La3AlO6 [R-3, #148] / G0W0@r2SCAN, with spin-orbit coupling where it matters, at 300 K / hole DOS effective mass (G0W0) 14.75 m_e
Ag2HgGeSeS3 [Pmn21, #31], start: r²SCAN, carriers: holes / G0W0@r2SCAN, with spin-orbit coupling where it matters, at 300 K / hole DOS effective mass (G0W0) 1.21 m_e
SrSn3Te4 [Pm, #6], start: r²SCAN, carriers: holes / G0W0@r2SCAN, with spin-orbit coupling where it matters, at 300 K / hole DOS effective mass (G0W0) 0.09 m_e
hafnium germanate (HfGeO4) [I41/amd, #141] / G0W0@r2SCAN, with spin-orbit coupling where it matters, at 300 K / hole DOS effective mass (G0W0) 5.43 m_e
Cd2TeSe [P-4m2, #115] / G0W0@r2SCAN, with spin-orbit coupling where it matters, at 300 K / hole DOS effective mass (G0W0) 0.46 m_e
lithium scandium oxide (LiScO2) [I41/amd, #141] / G0W0@r2SCAN, with spin-orbit coupling where it matters, at 300 K / hole DOS effective mass (G0W0) 5.24 m_e